First-principles data

formula, symmetry, system, theory, result, experiment
rhombohedral ordered Sn0.2Si0.8C, "R3m, no. 160", -, PBE, lattice constant a 3.192 Å; lattice constant c 39.45 Å; density 4.165 g/cm³; mean distance to the nearest neighbour 1.911 Å, -
MgZnO2, Cm, -, PBEsol, lattice constant a 11.77 Å; lattice constant b 3.269 Å; lattice constant c 7.621 Å; density 4.261 g/cm³; mean distance to the nearest neighbour 1.969 Å; β of the conventional cell 103.9 °, -
Cd2Zn3SeTe4, R3m, -, r²SCAN, lattice constant a 4.383 Å; lattice constant c 53.93 Å; density 5.608 g/cm³; mean distance to the nearest neighbour 2.651 Å; shortest distance from Cd to its first shell of neighbours 2.645 Å; longest distance from Cd to its first shell of neighbours 2.837 Å, -
hexagonal TaWSe4, "P-6m2, no. 187", uniaxially strained by -1.5% along [11-20], PBE+D3(BJ), lattice constant a 3.358 Å; lattice constant c 12.57 Å; density 9.295 g/cm³; mean distance to the nearest neighbour 2.557 Å; shortest distance from Ta to its first shell of neighbours 2.574 Å; longest distance from Ta to its first shell of neighbours 2.584 Å, "unstrained W0.50Ta0.50Se2 (alloy, CdCl2 type, R-3m): density = 8.999 g/cm³ (powder, X-ray density)"